bare (110)-oriented tungsten surface, ordered monolayer of the thiol C6H5F9S (R-SH → RS* + ½ H2, R = 1H,1H,2H,2H-perfluorohexyl) | BEEF-vdW on rev-vdW-DF2 geometries (remark: not checked against measurements; a small difference, which magnifies errors) | reaction energy per additional molecule as coverage goes from 2.36 to 2.83 nm⁻² (negative if favourable): -2.7 eV | reaction energy per additional molecule as coverage goes from 2.83 to 3.54 nm⁻² (negative if favourable): -2.0 eV
bare (111)-oriented copper surface, ordered monolayer of the thiol C11H24S (R-SH → RS* + ½ H2, R = undecyl) | BEEF-vdW on rev-vdW-DF2 geometries (remark: not checked against measurements; without the metal adatoms that real thiolates bind; a small difference, which magnifies errors) | reaction energy per additional molecule as coverage goes from 3.64 to 4.55 nm⁻² (negative if favourable): -1.9 eV | reaction energy per additional molecule as coverage goes from 4.55 to 5.21 nm⁻² (negative if favourable): 0.1 eV
bare Mo(110), inhibitor layer of butylamine (bound by BuNH2 → C4H10N* + ½ H2), 1.54 nm² cell | RPBE//r2SCAN+rVV10 (remark: r2SCAN+rVV10 missed its lab check on layers' densities and losses) | reaction energy per molecule for raising the grafting density from 3.9 to 4.6 nm⁻²: -0.25 eV | reaction energy per molecule for raising the grafting density from 4.6 to 5.2 nm⁻²: 0.71 eV | reaction energy per molecule for raising the grafting density from 5.2 to 5.9 nm⁻²: 0.88 eV | reaction energy per molecule for raising the grafting density from 5.9 to 6.5 nm⁻²: 2.66 eV
a-SiO$_{2}$ with an OH site density of 4.1 sites/nm², inhibitor layer of p-toluidine (bound by toluidine + OH* → C7H8N* + H2O), supercell area of 1.45 nm² | optB88-vdW//r2SCAN+rVV10 (remark: r2SCAN+rVV10 missed its lab check on layers' densities and losses; one patch of a glass that a learned potential made; the full layer is unfavourable at 200 °C and 100 Pa; the slab has a lower form; this layer may not form) | reaction energy per molecule for raising the grafting density from 2.8 to 3.4 nm⁻²: -0.07 eV | reaction energy per molecule for raising the grafting density from 3.4 to 4.1 nm⁻²: 0.81 eV
a-Al$_{2}$O$_{3}$ with an OH site density of 7.2 sites/nm², inhibitor layer of pentanenitrile (bound by BuCN + H* → C5H10N*), supercell area of 1.11 nm² | HSE06-D3(BJ)//r2SCAN+rVV10 (remark: r2SCAN+rVV10 missed its lab check on layers' densities and losses; one patch of a glass that a learned potential made; sensitive to the site; the slab has a lower form; this layer may not form) | reaction energy per molecule for raising the grafting density from 0 to 0.9 nm⁻²: -1.20 eV | reaction energy per molecule for raising the grafting density from 0.9 to 1.8 nm⁻²: -1.43 eV | reaction energy per molecule for raising the grafting density from 1.8 to 2.7 nm⁻²: -1.03 eV | reaction energy per molecule for raising the grafting density from 2.7 to 3.6 nm⁻²: -1.56 eV | reaction energy per molecule for raising the grafting density from 3.6 to 4.5 nm⁻²: -0.80 eV | reaction energy per molecule for raising the grafting density from 4.5 to 5.4 nm⁻²: -0.12 eV